Calculated properties

r2SCAN run on Li6V2O7 [P-1] finished: formation energy = -2.4 eV/atom
r2SCAN run on FePSe [P21/c] finished: formation energy = -0.3 eV/atom
r2SCAN run on Hf2ZrZnN(1 3 0) surface [Cmcm] finished: surface energy = 1.9 J/m2
r²SCAN+rVV10 run on K2ThS3 [C2/m] finished: density = 3.93 g/cm³, energy above competing phases = -105 meV/atom, cohesive energy = 4.89 eV/atom
r2SCAN run on Mg5In2 [Ibam] finished: resistivity at 300 K of a square wire 8 nm wide in r2SCAN = 30.6 μΩ cm
PBEsol+U run on LiNb2O5 [P-1] (remark: without LO-TO splitting) finished: highest zone-center phonon = 808 cm-1
r2SCAN run on β-TeO3 finished: density = 6.32 g/cm³, energy above competing phases = -52 meV/atom, cohesive energy = 3.63 eV/atom [experiment: density 5.07 g/cm³]
Boltzmann equation in r²SCAN run on Sr3P2 [I-42d] finished: share of the lattice thermal conductivity that is tunnelling between modes at 300 K by the Boltzmann equation in r2SCAN = 26.03 %, ratio of the best direction's lattice thermal conductivity to the worst's at 300 K by the Boltzmann equation in r2SCAN = 1.04, lattice thermal conductivity in its worst direction at 300 K by the Boltzmann equation in r2SCAN = 1.17 W/(m K), mean width of the phonons, as a share of their frequency, at 300 K by the Boltzmann equation in r2SCAN = 2.91 %, mean lattice thermal conductivity at 300 K by the Boltzmann equation in r2SCAN = 1.18 W/(m K)
r2SCAN run on Sr2OsO3 [Immm] finished: largest atomic moment = 0.64 μB, magnetisation = 0.00 T, size of the spin polarisation at Fermi level = 0.00 %, lead of parallel spins over the best other order = -92 meV per magnetic atom
r²SCANh run on Ba2Mo3O10 [C2/m] finished: density = 5.95 g/cm³, energy above competing phases = 94 meV/atom
Boltzmann equation in r²SCAN+rVV10, with Li's mass set to 107.9 run on chalcopyrite LiInTe2 [I-42d], temperature: 300, mass of: Li, mass: 107.9 finished: share of the lattice thermal conductivity that is tunnelling between modes at 300 K by the Boltzmann equation in r2SCAN, with one element's mass changed = 3.00 %, share of the heat-carrying phonons' scattering that is by four-phonon collisions at 300 K by the Boltzmann equation in r2SCAN, with one element's mass changed = 20.0 %, free path beyond which half of the heat is carried at 300 K by the Boltzmann equation in r2SCAN, with one element's mass changed = 71.1 nm, lattice thermal conductivity along a at 300 K by the Boltzmann equation in r2SCAN, with one element's mass changed = 2.32 W/(m K), lattice thermal conductivity along b at 300 K by the Boltzmann equation in r2SCAN, with one element's mass changed = 2.32 W/(m K), lattice thermal conductivity along c at 300 K by the Boltzmann equation in r2SCAN, with one element's mass changed = 2.98 W/(m K)
r²SCAN+rVV10 run on SnH6S2Cl6 [P213] finished: volume = 18 Å³/atom